First-principles data

crystal, functional, remark, defect segregation energy with respect to bulk NiAl (negative = bound) [eV]
diffusion of the pair of substitutional P and a vacancy on Ni sites along the Σ9 (221)[1-10] symmetric tilt grain boundary in CsCl-type NiAl, DFT-PBEsol, not checked against measurements, -1.78